Computed values

r2SCAN predicts that rhombohedral Cs3K4Pb8 [R-3m, rhombohedral] has a maximum on-site magnetic moment of 0.04 μB, a net magnetization of 0.01 T and a magnitude of the spin polarization at the Fermi level of 23 %.

PBE predicts that monoclinic BaS2O7 [P21/m, monoclinic] has a density ρ of 2.67 g/cm³, a formation energy with respect to competing phases of -8 meV per atom and a cohesive energy of 4.78 eV/atom.

r2SCAN gives tetragonal Pt5InSi [P4/mmm, tetragonal] an E_form of -0.6 eV/atom.

r2SCAN+U gives tetragonal K2MnCl5 [I4mm, tetragonal] a maximum on-site magnetic moment of 3.73 μB, a net magnetization of 0.20 T and an E(lowest non-FM order) − E(FM) of 9 meV per magnetic atom.

HSE06 gives HoCuS2 [Pnma] (remark: 4f levels left out) a calculated smallest valence-to-conduction band separation at the same k-point of 2.68 eV.

r2SCAN+U gives triclinic Ca2Cu3Mn3O12 [P-1, triclinic] an E_form of -1.8 eV/atom.

r2SCAN gives Ba2H3PO3(HPO3)2 [P1] (no spin) a cell volume per atom of 14 Å3/atom.

HSE06 gives skutterudite IrAs3 a calculated smallest valence-to-conduction band separation at the same k-point of 0.80 eV.